Q: What does PBE+D3(BJ) give for InLiSe$_{2}$ (space group P3m1, no. 156)?
A: The volume is 25.5 Å^3/atom.

Task: estimate the HSE06@PBE result for LiNa$_{5}$S$_{6}$ (space group Amm2, no. 38) (biaxially strained by +0.8% in the (010) plane).
Answer: calculated band gap 1.68 eV